According to r²SCANh, HgCdSTe in P3m1 has a volume of 30.1 Å³/atom.